First-principles data

ωB97M-V//ωB97X-D3(BJ) gives the gas-phase ion-pair formation e⁻ + C6H5I → C6H4I⁺ (SMILES Ic1[c]cccc1) + H⁻ + e⁻ (parent molecule: iodobenzene) (remark: not checked against measurements) a thermodynamic threshold energy at 0 K of 12.27 eV.
ωB97M-V//ωB97X-D3(BJ) gives the gas-phase dissociative electron attachment e⁻ + W(NH2) → W + NH2⁻ (remark: not checked against measurements; includes a large, rough spin-orbit shift; a ground state's spin is unsure) a thermodynamic threshold energy at 0 K of 3.30 eV.
B2GP-PLYP-D3(BJ)//ωB97X-D3(BJ) gives dissociative electron attachment to gas-phase IrF3 yielding IrF2⁻ + F (remark: not checked against measurements) a thermodynamic threshold energy at 0 K of 0.32 eV.
B2GP-PLYP-D3(BJ)//ωB97X-D3(BJ) predicts that the gas-phase ion-pair formation e⁻ + InMe(PH3) → In(PH3)⁺ + CH3⁻ + e⁻ (remark: not checked against measurements) has a thermodynamic threshold energy at 0 K of 7.38 eV.
CCSD(T)//ωB97X-D3(BJ) gives the gas-phase ion-pair formation e⁻ + GaH(OtBu) → GaH⁻ + OtBu⁺ (rearranged) + e⁻ (remark: not checked against measurements) a thermodynamic threshold energy at 0 K of 8.29 eV.
ωB97M-V//ωB97X-D3(BJ) gives the gas-phase electron-impact dissociative ionization Zn(NH2) + e⁻ → NH2⁺ + Zn + 2e⁻ (remark: not checked against measurements) a thermodynamic threshold energy at 0 K of 12.12 eV.
PBE0-D3(BJ)//ωB97X-D3(BJ) predicts that the gas-phase ion-pair formation e⁻ + SnMe(SiH3) → Sn(SiH3)⁺ + CH3⁻ + e⁻ (remark: not checked against measurements) has a thermodynamic threshold energy at 0 K of 9.47 eV.
B2GP-PLYP-D3(BJ)//ωB97X-D3(BJ) gives dissociative ionization of gas-phase SiHClI2 by electron impact to give SiHClI⁺ + I + 2e⁻ (remark: not checked against measurements) a thermodynamic threshold energy at 0 K of 10.55 eV.